DFT results

With rev-vdW-DF2//r2SCAN+rVV10, we obtain for the etch step (*O)2SiF2 + FNO(g) → (*O)SiF3 + *ONO (FNO breaking the Si-O back bond) on (0001)-oriented α-quartz (SiO₂) with surface fluorine at an areal density of 9.7 atoms/nm² (1.44 nm² surface cell) (remark: not checked against measurements) a ΔE_ads prior to reaction (< 0 when bound) of -0.16 eV and an E_rxn (product minus isolated reactants) of 0.29 eV.